First-principles data

Ge segregant at the Σ3 (112)[1-10] STGB in bcc Mo (0.73 nm² per solute atom) was studied in RPBE (remark: only its sign in r2SCAN was checked against measurements), where its Δ(2γ_int) per solute atom in the Rice-Wang model, solute at its most stable site on either fracture surface (negative = embrittling) equals -1.59 eV.